AsPSe₃ [#143], gap: HSE06, wavelength: 589, thickness: 50 | r2SCAN with independent particles and HSE06's gap | spread of the absorption onset energy E_onset between polarisations 0.08 eV | α(589 nm) 16.31 per μm | photovoltaic efficiency limit for an absorber thickness of 50 nm 18.5 % | high-frequency dielectric constant ε∞ in the independent-particle approximation 10.38
alpha-Al₂O₃ | an independent-particle absorption spectrum (r2SCAN, shifted to HSE06's gap) | spread of the absorption onset energy E_onset between polarisations 0.04 eV | α(589 nm) 0.00 per μm | double refraction for 589 nm light 0.010 | theoretical energy of the absorption threshold above the fundamental gap 0.03 eV [experiment: size of the birefringence 0.0081 (sapphire, single crystal, at 600 nm)]
β-B₂O₃, gap: HSE06, wavelength: 589, thickness: 500 | r2SCAN with independent particles and HSE06's gap | spread of the absorption onset energy E_onset between polarisations 0.24 eV | α(589 nm) 0.00 per μm | high-frequency dielectric constant ε∞ in the independent-particle approximation 2.77 | Vd 119.0
ZnHfN₂ [#156], gap: HSE06, wavelength: 589, thickness: 500 | r2SCAN with independent particles and HSE06's gap | spread of the absorption onset energy E_onset between polarisations 0.48 eV | α(589 nm) 0.00 per μm | high-frequency dielectric constant ε∞ in the independent-particle approximation 6.80 | Vd 17.2
Li₃S₂ [#164], gap: HSE06, wavelength: 350, thickness: 500 | r2SCAN with independent particles and HSE06's gap | spread of the absorption onset energy E_onset between polarisations 0.15 eV | α(350 nm) 0.39 per μm | photovoltaic efficiency limit for an absorber thickness of 500 nm 1.1 % | high-frequency dielectric constant ε∞ in the independent-particle approximation 3.78 | Vd 23.0
KSr₃SnSb [#26], gap: G0W0, wavelength: 1064, thickness: 500 | r2SCAN+rVV10 with independent particles and G0W0's gap | spread of the absorption onset energy E_onset between polarisations 0.56 eV | α(1064 nm) 3.57 per μm | photovoltaic efficiency limit for an absorber thickness of 500 nm 20.0 % | high-frequency dielectric constant ε∞ in the independent-particle approximation 11.17
Ba₅H₂O₂I₄ [#63], gap: G0W0, wavelength: 355, thickness: 500 | r2SCAN+rVV10 with independent particles and G0W0's gap | spread of the absorption onset energy E_onset between polarisations 0.13 eV | α(355 nm) 0.00 per μm | photovoltaic efficiency limit for an absorber thickness of 500 nm 0.0 % | high-frequency dielectric constant ε∞ in the independent-particle approximation 3.64 | Vd 32.4
Hf(CN2)2 [C2/c], gap: HSE06, wavelength: 589, thickness: 500 | r2SCAN+rVV10 with independent particles and HSE06's gap | spread of the absorption onset energy E_onset between polarisations 0.44 eV | α(589 nm) 0.00 per μm | high-frequency dielectric constant ε∞ in the independent-particle approximation 4.21 | Vd 15.2
CaSbI₂ [#164] | r2SCAN with independent particles and HSE06's gap | spread of the absorption onset energy E_onset between polarisations 0.03 eV
HfZrO2Se2 [R3], gap: G0W0, wavelength: 589, thickness: 500 | r2SCAN with independent particles and G0W0's gap | spread of the absorption onset energy E_onset between polarisations 0.01 eV | α(589 nm) 0.00 per μm | high-frequency dielectric constant ε∞ in the independent-particle approximation 7.16 | Vd 16.1
Rb(AsF₃)(BF₄) [#198], gap: HSE06, wavelength: 193, thickness: 500 | r2SCAN with independent particles and HSE06's gap | spread of the absorption onset energy E_onset between polarisations 0.00 eV | α(193 nm) 0.00 per μm | high-frequency dielectric constant ε∞ in the independent-particle approximation 2.00 | Vd 72.5
K₄MgMoN₄ [#23], gap: HSE06, wavelength: 589, thickness: 500 | PBEsol with independent particles and HSE06's gap | spread of the absorption onset energy E_onset between polarisations 0.61 eV | α(589 nm) 0.00 per μm | photovoltaic efficiency limit for an absorber thickness of 500 nm 2.5 % | high-frequency dielectric constant ε∞ in the independent-particle approximation 4.50 | Vd 14.1
Na₁₂Ti₂SiS₁₂ [#114], gap: HSE06, wavelength: 589, thickness: 500 | r2SCAN with independent particles and HSE06's gap | spread of the absorption onset energy E_onset between polarisations 0.15 eV | α(589 nm) 0.00 per μm | high-frequency dielectric constant ε∞ in the independent-particle approximation 4.16 | Vd 14.4
Sr(HF)₂(HF₂)F [#1], gap: G0W0, wavelength: 150, thickness: 500 | r2SCAN with independent particles and G0W0's gap | spread of the absorption onset energy E_onset between polarisations 0.41 eV | α(150 nm) 0.00 per μm | high-frequency dielectric constant ε∞ in the independent-particle approximation 1.77 | Vd 177.4
LiSiC₂ [#164], gap: HSE06, wavelength: 589, thickness: 500 | r2SCAN with independent particles and HSE06's gap | spread of the absorption onset energy E_onset between polarisations 1.18 eV | α(589 nm) 0.00 per μm | photovoltaic efficiency limit for an absorber thickness of 500 nm 11.5 % | high-frequency dielectric constant ε∞ in the independent-particle approximation 5.28
RbCuTiTe₃ [#52], gap: HSE06, wavelength: 589, thickness: 50 | r2SCAN with independent particles and HSE06's gap | spread of the absorption onset energy E_onset between polarisations 0.28 eV | α(589 nm) 6.96 per μm | photovoltaic efficiency limit for an absorber thickness of 50 nm 15.0 % | high-frequency dielectric constant ε∞ in the independent-particle approximation 7.05
NaSnP [#186] | r2SCAN with independent particles and HSE06's gap | spread of the absorption onset energy E_onset between polarisations 0.56 eV
AgNbMoO6 [P21], gap: G0W0, wavelength: 589, thickness: 500 | r2SCAN with independent particles and G0W0's gap | spread of the absorption onset energy E_onset between polarisations 0.09 eV | α(589 nm) 0.00 per μm | high-frequency dielectric constant ε∞ in the independent-particle approximation 5.60 | Vd 15.5
NaLi2H3 [Immm], gap: HSE06, wavelength: 589, thickness: 500 | r2SCAN with independent particles and HSE06's gap | spread of the absorption onset energy E_onset between polarisations 0.20 eV | α(589 nm) 0.00 per μm | high-frequency dielectric constant ε∞ in the independent-particle approximation 3.10 | Vd 18.0
RbCuO [#139] | r2SCAN with independent particles and HSE06's gap | spread of the absorption onset energy E_onset between polarisations 0.73 eV
LiBa₂Mg₂N₃ [#194], gap: HSE06, wavelength: 589, thickness: 50 | r2SCAN with independent particles and HSE06's gap | spread of the absorption onset energy E_onset between polarisations 0.02 eV | α(589 nm) 4.85 per μm | photovoltaic efficiency limit for an absorber thickness of 50 nm 12.9 % | high-frequency dielectric constant ε∞ in the independent-particle approximation 6.17
NaSbSCl₂ [#63], gap: HSE06, wavelength: 589, thickness: 500 | r2SCAN with independent particles and HSE06's gap | spread of the absorption onset energy E_onset between polarisations 0.40 eV | α(589 nm) 0.00 per μm | photovoltaic efficiency limit for an absorber thickness of 500 nm 2.4 % | high-frequency dielectric constant ε∞ in the independent-particle approximation 3.67 | Vd 15.1
MgCdGeSe₄ [#62], gap: G0W0, wavelength: 589, thickness: 500 | r2SCAN with independent particles and G0W0's gap | spread of the absorption onset energy E_onset between polarisations 0.21 eV | α(589 nm) 0.00 per μm | photovoltaic efficiency limit for an absorber thickness of 500 nm 5.2 % | high-frequency dielectric constant ε∞ in the independent-particle approximation 6.41
Ba₃CaMoO₇ [#11], gap: G0W0, wavelength: 589, thickness: 500 | r2SCAN with independent particles and G0W0's gap | spread of the absorption onset energy E_onset between polarisations 0.07 eV | α(589 nm) 0.00 per μm | photovoltaic efficiency limit for an absorber thickness of 500 nm 0.1 % | high-frequency dielectric constant ε∞ in the independent-particle approximation 4.21 | Vd 23.6
BaSn₂Te₂S [#6], gap: HSE06, wavelength: 589, thickness: 500 | r2SCAN with independent particles and HSE06's gap | spread of the absorption onset energy E_onset between polarisations 0.44 eV | α(589 nm) 88.47 per μm | photovoltaic efficiency limit for an absorber thickness of 500 nm 23.7 % | high-frequency dielectric constant ε∞ in the independent-particle approximation 18.92
KNbO₂ [#194] | r2SCAN with independent particles and HSE06's gap | spread of the absorption onset energy E_onset between polarisations 0.97 eV
Na₂SnI₄ [#12], gap: HSE06, wavelength: 589, thickness: 500 | r2SCAN with independent particles and HSE06's gap | spread of the absorption onset energy E_onset between polarisations 1.10 eV | α(589 nm) 0.00 per μm | photovoltaic efficiency limit for an absorber thickness of 500 nm 15.3 % | high-frequency dielectric constant ε∞ in the independent-particle approximation 4.83
SnP₂Se₆ [#146] | r2SCAN with independent particles and HSE06's gap | spread of the absorption onset energy E_onset between polarisations 0.22 eV
GeAs₂S [#59] | r2SCAN+D4 with independent particles and HSE06's gap | spread of the absorption onset energy E_onset between polarisations 1.04 eV
CuAl₂Ge₂As₅ [#5], gap: HSE06, wavelength: 589, thickness: 500 | r2SCAN+rVV10 with independent particles and HSE06's gap | spread of the absorption onset energy E_onset between polarisations 0.16 eV | α(589 nm) 27.00 per μm | photovoltaic efficiency limit for an absorber thickness of 500 nm 27.3 % | high-frequency dielectric constant ε∞ in the independent-particle approximation 12.38
Cs4ZrTe3Se [Pnma], gap: HSE06, wavelength: 589, thickness: 500 | r2SCAN+rVV10 with independent particles and HSE06's gap | spread of the absorption onset energy E_onset between polarisations 0.11 eV | α(589 nm) 0.00 per μm | photovoltaic efficiency limit for an absorber thickness of 500 nm 3.4 % | high-frequency dielectric constant ε∞ in the independent-particle approximation 4.38 | Vd 7.5
RbInSiO₄ [#33], gap: HSE06, wavelength: 589, thickness: 500 | r2SCAN+rVV10 with independent particles and HSE06's gap | spread of the absorption onset energy E_onset between polarisations 0.26 eV | α(589 nm) 0.00 per μm | high-frequency dielectric constant ε∞ in the independent-particle approximation 2.68 | Vd 47.1